According to DFT (LDA), P substituting for Se (site 2 of 2) in Pb6SSe2Te3 (P3m1) (1 in 8) (remark: doubtful: it includes the strain energy of another functional's geometry) has a substitution energy of 1.32 eV.
According to DFT-r2SCAN, a Cl-on-O substitution (Cl_{O}) in IrRb3O4 (I4/mmm) (25% Cl-doped) has a computed E_gap (HOMO-LUMO) of 1.166 eV.